Simulation summary

Calculations on an As vacancy next to antisite Ga on the As sublattice in GaAs (gallium monoarsenide) (global-minimum configuration found for each charge state) with HSE06 hybrid DFT (remark: a charge isn't stable at this strain) yield a CTL (+1/0) referenced to the valence band edge, cell volume changed hydrostatically by +1.5% of 0.724 eV and a defect level (+1/0) above Ev with +2% biaxial strain in the (001) plane, in the energetically preferred orientation of 0.686 eV.
Calculations on Sb at the Sn position next to Ga at the Sn position in rutile tin(IV) oxide (P42/mnm) (global-minimum configuration found for each charge state) with HSE06 hybrid DFT (remark: the pair may not be bound; the supercell may bias an open shell's anisotropy; its two charges lie on unlike sites or axes; not checked against measurements) yield a CTL (+2/+1) referenced to the valence band edge, cell volume changed hydrostatically by +1.5% of 0.063 eV, an ε(+2/+1) − E_VBM at +2% biaxial (001) strain of 0.091 eV, a (+2/+1) charge transition level above the VBM at -1% strain under uniaxial stress along [100] of 0.020 eV and a (+2/+1) charge transition level above the VBM at +1% strain under uniaxial stress along [100] of 0.033 eV.
Calculations on a Ga vacancy next to B at the Ga position in GaN (gallium mononitride) (global-minimum configuration found for each charge state) with HSE06 hybrid DFT (remark: the spin is unsure; not checked against measurements) yield a CTL (0/-1) referenced to the valence band edge, cell volume changed hydrostatically by +1.5% of 1.421 eV, an ε(0/-1) − E_VBM at +2% biaxial (001) strain of 1.361 eV and a (0/-1) charge transition level above the VBM at +1% strain under uniaxial stress along [100], most favorable defect orientation of 1.398 eV.